First-principles data

- glassy InGaZnO4, O atom (bonded to 1 In, 2 Ga and 1 Zn at 1.85 to 2.40 Å), sample 2, generated by quenching, no defect introduced: r²SCAN (remark: such values missed their lab check; a learned potential made the glass) C_Q(¹⁷O) 3.63 MHz, η (EFG) 0.73